Simulation summary

According to vdW-DF2, orthorhombic B4PAsSb2 (Amm2) has an E_f of 0.3 eV/atom. At the rSCAN level, rhombohedral In7P4Sb3 (R3m) (remark: doubtful: it includes the strain energy of another functional's geometry) shows an E_f of -0.2 eV/atom. According to LDA, orthorhombic Al4ZrHfO10 (Amm2) (remark: doubtful: it includes the strain energy of another functional's geometry) has an E_f of -3.5 eV/atom. At the r2SCAN level, Ga2Sc2Se3Te3 (P2/m) (remark: doubtful: it includes the strain energy of another functional's geometry) shows an E_f of -1.0 eV/atom. According to PET-OMat-S (machine-learned potential), hexagonal Lu6MnAs2 (P-62m) has an E_f of -0.6 eV/atom. According to r2SCAN, trigonal ZrTaNi2Au2Al2 (P3m1) has an E_f of -0.5 eV/atom. At the HSE06 level, RhCoZnAl (F-43m) (remark: doubtful: it includes the strain energy of another functional's geometry) shows an E_f of -0.5 eV/atom. At the rev-vdW-DF2 level, trigonal Hf3S5Te (P31m) shows an E_f of -1.6 eV/atom. According to r2SCAN+D3(BJ), trigonal TaHf2S4Se2 (P3m1) (remark: doubtful: it includes the strain energy of another functional's geometry) has an E_f of -1.4 eV/atom. At the r2SCAN level, Ag2CdSiTe4 (Ama2) shows an E_f of -0.1 eV/atom. At the HSE06 level, monoclinic TiMnSe4 (C2/m) (remark: doubtful: it includes the strain energy of another functional's geometry) shows an E_f of -0.9 eV/atom. According to PBEsol, tetragonal Y2BiC2 (I4/mmm) has an E_f of 0.3 eV/atom. At the MACE-MPA-0 (machine-learned potential) level, tetragonal Na2IrBr5 (P4/mmm) shows an E_f of -0.9 eV/atom. At the PBEsol level, orthorhombic CsRbMgPb (Ama2) shows an E_f of -0.1 eV/atom. At the HSE06 level, tetragonal Hf5Mn4Ru (P4/mmm) (remark: doubtful: it relaxed to a cell whose proportions differ from the given one's by over 8%) shows an E_f of 0.0 eV/atom. At the PBEsol level, rhombohedral Lu3IrO (R-3c) shows an E_f of -1.6 eV/atom. According to PBEsol, rhombohedral TaSnSi4CGe5 (R3) has an E_f of 0.4 eV/atom. At the HSE06 level, rhombohedral MnIr2Al4 (R-3m) shows an E_f of -0.9 eV/atom. At the MACE-MPA-0 (machine-learned potential) level, tetragonal LaMnSi (P4/nmm) shows an E_f of -0.5 eV/atom. According to r2SCAN+rVV10, monoclinic In5Ga3P8 (C2/m) (remark: doubtful: it includes the strain energy of another functional's geometry) has an E_f of -0.1 eV/atom. According to HSE06, tetragonal V3MoC4 (P4/mmm) has an E_f of -0.4 eV/atom. At the r2SCAN+rVV10 level, monoclinic Ga7Ge5 (Cm) (remark: doubtful: it includes the strain energy of another functional's geometry) shows an E_f of 0.2 eV/atom. According to PET-OMat-S (machine-learned potential), orthorhombic Eu2CdAsSb (Cmc2_1) has an E_f of -0.9 eV/atom. According to GAM, tetragonal Ru4Ir5 (I4/mmm) has an E_f of 0.0 eV/atom.